Simulation summary

According to DFT-r2SCAN, Rh2O3(II)-type In$_2$O$_3$ (+2.4% shear strain between [001] and [010]) has an energy relative to the unstrained cell of 1.430 meV/atom and a shear stress of 1.528 GPa.

At the GFN1-xTB (tight binding) level, MoPd$_8$ [#139] (-0.75% biaxial strain in the (001) plane) shows an energy relative to the unstrained cell of 0.655 meV/atom and a mean in-plane stress, positive in tension of -0.985 GPa.

According to MACE-MPA-0 (machine-learned potential), Ba4Au2BiP [Pmmm] (+3.38% shear strain between [001] and [010]) has an energy relative to the unstrained cell of 1.296 meV/atom and a shear stress of 0.365 GPa.

At the PET-MAD-S 1.6 (machine-learned potential) level, NaNbWO6 [P-421m] (+1% biaxial strain in the (001) plane) shows an energy relative to the unstrained cell of 2.004 meV/atom and a mean in-plane stress, positive in tension of 2.570 GPa.

According to MACE-MPA-0 (machine-learned potential), ordered MnCo$_2$Si$_{0.5}$Ge$_{0.5}$ [#123] (+2% biaxial strain in the (001) plane) has an energy relative to the unstrained cell of 6.388 meV/atom and a mean in-plane stress, positive in tension of 4.522 GPa.

According to DFT-PBEsol, MgGeO3 [R3] (-2.4% biaxial strain in the (0001) plane) has an energy relative to the unstrained cell of 15.48 meV/atom and a mean in-plane stress, positive in tension of -10.71 GPa.

According to MACE-MPA-0 (machine-learned potential), RuFe2ZnC [P4/mmm] (+3.6% uniaxial strain along [001], other dimensions held) has an energy relative to the unstrained cell of 16.79 meV/atom and a uniaxial stress, positive in tension of 12.26 GPa.

According to SevenNet-0 (machine-learned potential), Ba$_2$MgS$_2$Br$_2$ [#139] (+2.4% biaxial strain in the (001) plane) has an energy relative to the unstrained cell of 7.443 meV/atom and a mean in-plane stress, positive in tension of 1.557 GPa.

According to rVV10, C$_2$H$_8$ClN$_5$O [#2] (-4.5% uniaxial strain along [001], other dimensions held) has an energy relative to the unstrained cell of 3.740 meV/atom and a uniaxial stress, positive in tension of -3.107 GPa.

According to r2SCAN+D3(BJ), rhombohedral Sb2Te3 [R-3m] (+2.25% shear strain between [1-100] and [0001]) has an energy relative to the unstrained cell of 0.988 meV/atom and a shear stress of 0.404 GPa.

According to DFT-PBEsol, ZnGa$_2$Se$_4$ [#227] (-4.5% uniaxial strain along [110], other dimensions held) has an energy relative to the unstrained cell of 18.61 meV/atom and a uniaxial stress, positive in tension of -6.192 GPa.

According to DFT-r2SCAN, Pd$_2$AuAgSn$_4$ [#164] (+1.5% uniaxial strain along [0001], other dimensions held) (remark: doubtful) has an energy relative to the unstrained cell of 1.778 meV/atom.

At the SevenNet-0 (machine-learned potential) level, CaB$_4$O$_7$ [#63] (+3.6% biaxial strain in the (001) plane) shows an energy relative to the unstrained cell of 20.44 meV/atom and a mean in-plane stress, positive in tension of 8.431 GPa.

At the rigid-ion Morse (force field) level, ordered Ti$_{0.5}$Zr$_{0.5}$O$_2$ [#12] (-3% uniaxial strain along [001]) shows an energy relative to the unstrained cell of 7.683 meV/atom and a uniaxial stress, positive in tension of -6.124 GPa.

At the PET-MAD-S 1.6 (machine-learned potential) level, IrIn2 [Fddd] (-3% biaxial strain in the (001) plane) shows an energy relative to the unstrained cell of 23.54 meV/atom and a mean in-plane stress, positive in tension of -6.414 GPa.

At the PET-MAD-S 1.6 (machine-learned potential) level, PtPd$_3$P [#12] (+2% biaxial strain in the (001) plane, other dimensions held) shows an energy relative to the unstrained cell of 13.16 meV/atom and a mean in-plane stress, positive in tension of 6.542 GPa.

According to DFT-PBEsol, ordered InTa$_{0.5}$Nb$_{0.5}$O$_4$ [#3] (+1.2% biaxial strain in the (010) plane) has an energy relative to the unstrained cell of 2.778 meV/atom and a mean in-plane stress, positive in tension of 3.315 GPa.

According to DFT-PBEsol, Ga2CrTeO8 [Cmmm, no. 65] ((001)-plane biaxial strain: +1.2%) (remark: doubtful: two programs disagree under PBEsol) has an energy relative to the unstrained cell of -5.798 meV/atom.

According to DFT-PBEsol, In$_7$P$_3$As$_3$Sb [#44] (+2.25% shear strain between [100] and [001]) has an energy relative to the unstrained cell of 1.544 meV/atom and a shear stress of 0.792 GPa.

According to r2SCAN+D3(BJ), Zr$_3$S$_2$Se$_2$Te$_2$ [#164] (+2% biaxial strain in the (0001) plane, other dimensions held) has an energy relative to the unstrained cell of 7.224 meV/atom and a mean in-plane stress, positive in tension of 2.305 GPa.

At the PET-OMat-S (machine-learned potential) level, ordered Hf$_{0.5}$Zr$_{0.5}$Fe$_2$ [#216] (+2% uniaxial strain along [001]) shows an energy relative to the unstrained cell of 2.441 meV/atom and a uniaxial stress, positive in tension of 2.742 GPa.

According to MEAM (force field), W$_6$Ni$_7$ [#166] (+1.5% biaxial strain in the (0001) plane, other dimensions held) has an energy relative to the unstrained cell of 155.6 meV/atom and a mean in-plane stress, positive in tension of 1.017 GPa.

At the DFT-PBEsol level, Al$_4$SiC$_4$ [#186] (-1% uniaxial strain along [0001]) shows an energy relative to the unstrained cell of 1.361 meV/atom and a uniaxial stress, positive in tension of -3.825 GPa.

At the PET-MAD-S 1.6 (machine-learned potential) level, famatinite Cu3SbS4 [I-42m] (-0.8% uniaxial strain along [110]) shows an energy relative to the unstrained cell of 0.315 meV/atom and a uniaxial stress, positive in tension of -0.646 GPa.

At the N12 level, stannite Cu$_2$ZnGeTe$_4$ (+1% biaxial strain in the (110) plane, other dimensions held) shows an energy relative to the unstrained cell of 1.583 meV/atom and a mean in-plane stress, positive in tension of 1.150 GPa.

According to MACE-MPA-0 (machine-learned potential), Au$_4$Ag$_2$Cd$_3$ [#12] (-2.4% biaxial strain in the (010) plane, other dimensions held) has an energy relative to the unstrained cell of 15.46 meV/atom and a mean in-plane stress, positive in tension of -5.754 GPa.

At the PET-OMAD-S (machine-learned potential) level, ordered Pd$_4$Ga$_3$Sn$_{0.5}$Ge$_{0.5}$ [#146] (-0.5% biaxial strain in the (0001) plane) shows an energy relative to the unstrained cell of 0.410 meV/atom and a mean in-plane stress, positive in tension of -0.904 GPa.

At the rev-vdW-DF2 level, W$_2$MoSe$_4$Te$_2$ [#156] (+1.5% biaxial strain in the (0001) plane) shows an energy relative to the unstrained cell of 5.805 meV/atom and a mean in-plane stress, positive in tension of 2.735 GPa.

According to r2SCAN+SOC, W$_3$Au [#223] (+1.6% uniaxial strain along [111]) has an energy relative to the unstrained cell of 1.233 meV/atom and a uniaxial stress, positive in tension of 1.673 GPa.

According to DFT-PBEsol, hexagonal LiO (-1.5% biaxial strain in the (10-10) plane) has an energy relative to the unstrained cell of 2.596 meV/atom and a mean in-plane stress, positive in tension of -2.871 GPa.

According to PET-OMat-S (machine-learned potential), Li2MgNi3H9 [P-3m1] (-1.5% biaxial strain in the (0001) plane) has an energy relative to the unstrained cell of 1.953 meV/atom and a mean in-plane stress, positive in tension of -2.910 GPa.

At the DFT-HSE06 level, HfZrAg8 [C2/m] (+2.4% uniaxial strain along [100]) (remark: doubtful) shows an energy relative to the unstrained cell of 1.849 meV/atom.